Computed values

AgGaMg₂S₄ (No. 121)
functional: LDA
average electron effective mass: 0.21 m_0

Cs₄IP (No. 12)
functional: PBEsol
remark: doubtful: it relaxed to a cell whose proportions differ from the given one's by over 8%
computed band gap: 0.00 eV

In₂MgO₆Ti (No. 146)
functional: MACE-MPA-0 (machine-learned potential)
Voigt–Reuss–Hill shear modulus: 66.58 GPa
aggregate Young's modulus Y (VRH): 173.4 GPa
elastic modulus C11: 261.8 GPa
elastic modulus C12: 123.5 GPa
elastic modulus C13: 86.11 GPa
elastic modulus C33: 214.8 GPa

GaIn₅P₆ (No. 157)
functional: PET-MAD-S 1.6 (machine-learned potential)
heat of formation: -0.39 eV/atom